Calculated properties

crystal & symmetry & case & method & result \\
\hline
As1 Ga6 N2 P3 & P3m1 & +3% isotropic strain within the (0001) plane & r²SCAN & lowest zone-centre optic mode frequency (negative when imaginary) 47.15 cm⁻¹ \\
S1 Te3 Zr4 & Pm & - & GGA-PBEsol & transverse sound velocity v$_t$ of the polycrystalline aggregate 2.390 km/s; Θ$_D$ (elastic) 283.3 K \\
P1 Pd2 & Fm$\bar{3}$m & - & OFR2 & electronic DOS in a window of about ±0.2 eV centered on the Fermi energy 0.682 states/eV per atom; mean Fermi speed 5.707 10⁵ m/s \\
Br6 Sc1 Sn1 Tl1 & P312 & under uniaxial strain of +1.5% in the [1$\bar{1}$00] direction & r²SCAN & volume per atom 36.4 A^3/atom \\